Calculations on YAg2GaSi [Cmcm] with r2SCAN (remark: doubtful: two programs disagree under PBEsol) yield a ΔH_mix relative to YAg2Si2 (I4/mmm) and YAg2Ga2 (I4/mmm) of -6.862 meV/atom.